Compound & Symmetry & System & Functional & Result \\
\hline
Ga2AsBr & No. 160 & ε_biax = -1% in the (0001) plane & rev-vdW-DF2 & lowest optical phonon at the zone centre (negative if imaginary) 35.14 cm⁻¹ \\
Be2C & Fm-3m & - & DFT-r2SCAN & lowest optical phonon at the zone centre (negative if imaginary) 632.0 cm⁻¹ \\
W3Mo4 & R3m & - & EAM (force field) & lowest optical phonon at the zone centre (negative if imaginary) 140.6 cm⁻¹ \\
TiSiO4 & I41md & - & DFT-PBEsol & lowest optical phonon at the zone centre (negative if imaginary) -66.48 cm⁻¹; mean electronic relative permittivity 5.903; long-wavelength refractive index (mean over directions) 2.430 \\
GaAl4Sb5 & No. 44 & ε_biax = +0.75% in the (100) plane & DFT-PBEsol & lowest optical phonon at the zone centre (negative if imaginary) 48.60 cm⁻¹ \\
B1 SrTe & - & under biaxial strain of +1.6% in the (001) plane, other dimensions fixed & DFT-PBE & lowest optical phonon at the zone centre (negative if imaginary) 108.1 cm⁻¹ \\
Ge2SSe & - & 2D sheet, +4% in-plane biaxial strain & DFT-PBEsol & lowest optical phonon at the zone centre (negative if imaginary) 72.61 cm⁻¹ \\
4H-CdTe & - & - & PET-MAD-S 1.6 (machine-learned potential) & lowest optical phonon at the zone centre (negative if imaginary) 18.72 cm⁻¹ \\
ReO3-type WO3 & - & ε_biax = +1.5% in the (110) plane & DFT-PBE & lowest optical phonon at the zone centre (negative if imaginary) -342.9 cm⁻¹ \\
HfZr2N3 & P2/m & - & DFT-PBE & lowest optical phonon at the zone centre (negative if imaginary) 107.0 cm⁻¹ \\
CuPt-ordered Ga2PAs & - & +1.5% strain applied along the [11-20] axis & DFT-PBEsol & lowest optical phonon at the zone centre (negative if imaginary) 65.04 cm⁻¹ \\
Ni3Sb & R-3m & - & PET-OMat-S (machine-learned potential) & lowest optical phonon at the zone centre (negative if imaginary) 104.2 cm⁻¹ \\